DFT results

crystal; symmetry; system; functional; remark; result
Hf4GaO8; F-43m; -1.5% biaxial strain in the (001) plane, other dimensions held; BLYP; -; N(E) within ~0.4 eV of E_F 0.224 states/eV per atom
CrAg3; I4/mmm, no. 139; -; HSE06; -; "N(E) within ~0.4 eV of E_F 0.262 states/eV per atom; Voigt–Reuss–Hill shear modulus 20.60 GPa; isotropic Young's modulus in the Voigt–Reuss–Hill (VRH) scheme 57.11 GPa; largest local magnetic moment (spin contribution) 4.262 μB; Poisson's ratio (Hill) 0.386; polycrystalline longitudinal elastic wave velocity v_l 3.533 km/s"
Ni2GeS4; Fd-3m, no. 227; +3% equibiaxial strain in (001); vdW-DF3-opt1; -; "N(E) within ~0.4 eV of E_F 0.663 states/eV per atom; ⟨σ_∥⟩ (tension positive) 1.691 GPa"
Mn5C3; I4/mcm, no. 140; in the unit cell of Mn5B3; r²SCAN; -; "N(E) within ~0.4 eV of E_F 0.525 states/eV per atom; spin polarization near the Fermi level 48.41 %; Poisson's ratio (Hill) 0.298; polycrystalline longitudinal elastic wave velocity v_l 6.449 km/s; polycrystalline transverse sound velocity 3.461 km/s; Debye temperature from elastic constants 550.7 K"
NbPt3S8; P-3m1, no. 164; ε_biax = +3.6% in the (0001) plane, all other strains zero; rev-vdW-DF2; -; "N(E) within ~0.4 eV of E_F 0.260 states/eV per atom; energy relative to the unstrained structure 32.49 meV atom⁻¹; ⟨σ_∥⟩ (tension positive) 7.299 GPa"
MnCu14Sn; P4/mmm, no. 123; -; r²SCAN; -; "N(E) within ~0.4 eV of E_F 0.305 states/eV per atom; spin polarization near the Fermi level -6.50 %; largest local magnetic moment (spin contribution) 4.127 μB"
KPdAu3C6N6; P312, no. 149; -; TPSS; doubtful: the average over energy may be far from the value at the Fermi level itself, and can even change the other way; N(E) within ~0.4 eV of E_F 0.329 states/eV per atom
RuPt; Pmma, no. 51; -; r²SCAN; -; N(E) within ~0.4 eV of E_F 1.460 states/eV per atom